Simulation summary

SrLa4Pt4 [I4/m]; PBEsol; bulk modulus: 54 GPa
WAgCu, (100) surface slab, approx. thickness 11 Å, Ru instead of the outermost Ag; PBEsol; density of states within about 0.2 eV of the Fermi level: 0.690 states/eV per atom
InSb2O4Br [P4/mmm, tetragonal], neutral missing bromine atom (V_Br), 32-site supercell, all Δμ = 0 relative to the elemental phases; r2SCAN+rVV10; formation energy: 3.08 eV
InGa3P2Sb2 [P-4m2], B substituting for Ga (next to 4 Sb), 1 in 12; r2SCAN; substitution energy: 1.50 eV
SrGaAlSe4 (101) surface [P4/nbm, tetragonal], 7.2 Å thick layer; r2SCAN+rVV10; electron affinity: 3.50 eV
Mg2ZnN2 (110) surface [I4/mmm, tetragonal], 13.3 Å thick layer; HSE03; ionization potential: 4.73 eV
Ba3Ti2MoO9 [P-3m1], neutral Ba vacancy (site 1 of 2), 30-atom cell; r2SCAN; mean outward shift of the defect site's first shell of neighbours: 0.015 Å; largest shift of a host atom: 0.142 Å
YFe4Ge2 [P42/mnm, tetragonal]; PBEsol; calculated band gap: 0.00 eV
La2InGa [P4/mmm], (110) surface, 5.4 Å film; PBEsol (remark: doubtful); density of states within about 0.2 eV of the Fermi level: 0.796 states/eV per atom
Ta4TiRu7 [P3m1, trigonal]; PET-OMat-S (machine-learned potential); bulk modulus: 238 GPa
Zr4N4At3I [Fmm2, orthorhombic]; r2SCAN+D3(BJ); electron effective mass: 0.43 m_e
YNiGa2 [Cmcm, orthorhombic]; HISS; elastic Debye temperature: 359.8 K
Li8TeSe3O16 [P2, monoclinic], neutral missing lithium atom (V_Li) (site 3 of 5), supercell of 28 atoms; mBJ (remark: doubtful: the cell, or its vacuum, may be too small for this result); largest spin moment on one atom: 0.498 μB
MgYAu2 [P4/mmm]; HSE12s; volume: 20.7 Å³/atom
SrPdAgSi2 (100) surface [I-4m2, tetragonal], 4.3 Å thick layer; HSE06; work function: 3.25 eV
W4S6TeSe [Pm, monoclinic]; BEEF-vdW; volume: 20.8 Å³/atom
MgLaRhSi2 (100) surface [I-4m2, tetragonal], 10.3 Å thick layer; vdW-DF-cx; density of states within about 0.2 eV of the Fermi level: 0.598 states/eV per atom
Ba2NiCu [R3m, rhombohedral]; HSE06; calculated band gap: 0.00 eV
Ag6CdHg2Sn3S6Se6 [P1, triclinic]; PET-OMAD-S (machine-learned potential); formation energy: -0.23 eV/atom
Zr2S3Se [C2/m]; r2SCAN+D3(BJ) (remark: doubtful); electron effective mass: 0.49 m_e
SrLaAuIn [F-43m, cubic], calcium at the lanthanum position (Ca_La), site fraction 1/8; PBEsol; density of states within about 0.4 eV of the Fermi level: 0.664 states/eV per atom
MnFe4Ni5 (110) surface [P4/m, tetragonal], 3.9 Å thick layer; PBEsol+SOC; surface energy: 2.84 J/m2
Mg5In6Al (001) surface [Immm, orthorhombic], 6.8 Å thick layer; r2SCAN; work function: 4.01 eV
Cs2KRhCl6 (110) surface [Fm-3m, cubic], 7.4 Å thick layer; HISS+SOC; calculated smallest direct gap: 4.280 eV